Calculated properties

At the PBE level, orthorhombic Pt₄PbBi₂Sb [Pmm2, No. 25] (+3% biaxial strain in the (001) plane, other dimensions held) shows a calculated energy band gap of 0.00 eV.

At the PBE level, monoclinic ordered Hf₀.₂₅Zr₀.₅Ti₀.₂₅O₂ [Cm, No. 8] shows a hole conductivity effective mass (directional harmonic mean) of 3.572 m₀.

At the rev-vdW-DF2 level, monoclinic Ge₃S₂Se₂Te₂ [C2/m, No. 12] shows a mean bond length between the Ge site and its 6 nearest neighbours of 2.680 angstrom.

According to PBE+SOC, tetragonal indium phosphide [P4/mmm, No. 123] (remark: doubtful) has a D(E) averaged from about 0.2 eV below to about 0.2 eV above EF of 0.519 states/eV per atom and an average Fermi velocity of 10.42 10⁵ m/s.

According to r2SCAN, CuInTe2 [I-42d] has a lowest optical phonon frequency at Γ (imaginary shown as negative) of 50.18 1/cm.

According to MACE-MPA-0 (machine-learned potential), rhombohedral CaAg₄Sb₂ [R-3m, No. 166] has an elastic stiffness constant C44 of 11.16 GPa.

At the PBEsol level, orthorhombic ordered In₀.₅Al₀.₅P₀.₅As₀.₅ [Pmm2, No. 25] (-4.5% biaxial strain in the (001) plane) shows a V/N of 23.0 Å³/atom.

According to PET-MAD-S 1.6 (machine-learned potential), B8N7P [Cm] (+0.8% uniaxial strain along [100]) has a V/N of 6.6 Å³/atom.